PBEsol run on Bi2GeO5 [No. 36], biaxially strained by -1% in the (100) plane finished: electron band mass = 0.47 m_0
r2SCAN run on KAgO2 [Pmmm], -3% biaxial strain in the (001) plane finished: electron band mass = 0.74 m_0